Computed values

HSE06 predicts that ytterbium(III) sulfide (Yb₂S₃) (space group #206) has a computed bandgap energy of 1.95 eV. In the lab, Yb2S3 (cubic) shows a band gap of 2.38 eV.

r2SCAN gives a (100) slab of lithium calcium germanate (Li₂CaGeO₄) (space group #121) a surface energy of 1.15 J m-2.

r2SCAN predicts that ZnBe3Te4 (space group P-43m) has a modulus of elasticity in shear of 37 GPa and an elastic modulus of 90 GPa.

r2SCAN+rVV10 predicts that the AsPSnZn(010) surface (space group #24) has a surface energy of 0.92 J m-2.

r2SCAN+rVV10 predicts that the defect chalcopyrite zinc indium telluride(101) surface has a surface energy of 0.47 J m-2.

r2SCAN gives the NbRe₃Ta₄(111) surface (space group #47) a WF of 4.38 eV.

r2SCAN gives Ge₃NiTh (space group #10) a formation energy from the elements of -0.58 eV atom⁻¹.

r2SCAN gives the (10-12) surface of PbAs2O6 (space group P-31m) a surface energy of 0.58 J m-2.